Simulation summary

When a F dopant on an O site neighboring an Y dopant on a Zr site in zircon (ZrSiO$_{4}$) (in its lowest form at each charge) is calculated with HSE06 (remark: the supercell may bias an open shell's anisotropy; a charge isn't stable at this strain; not checked against measurements), the E$_{form}$(ε$_{biax}$ = -2%) − E$_{form}$(ε$_{biax}$ = 0), (001) plane, q = +1, E$_{F}$ = E$_{V}$ is 311 meV.
We ran HSE06 on a Ta dopant on a Hf site neighboring an O self-interstitial in HfZrO$_{4}$ (hafnium zirconium oxide) [Pc] (an ordered alloy, in its lowest form at each charge) (remark: it may have changed its form; not checked against measurements) and found that its E$_{form}$(ε$_{biax}$ = -2%) − E$_{form}$(ε$_{biax}$ = 0), (001) plane, q = -1, E$_{F}$ = E$_{V}$ is -291 meV.